{"formula": "HfTi4Mn", "sg": "C2/m", "case": "-3.6% biaxial strain in the (001) plane", "xc": "N12", "mean atomic volume [Å3/atom]": 15.4}
{"formula": "N2Te3O2", "sg": "C2/c", "xc": "rVV10", "remark": "doubtful", "density of electronic states g(E) within roughly 0.4 eV on either side of the Fermi level [states/eV per atom]": 0.207}
{"formula": "Ni5Pb", "sg": "R32", "xc": "DFT (PBEsol)", "remark": "without LO-TO splitting", "ω_max(Γ) [cm-1]": 260}
{"formula": "K2Sn2Se5S", "sg": "P1", "xc": "r2SCAN+D3(BJ)", "mean atomic volume [Å3/atom]": 30.1}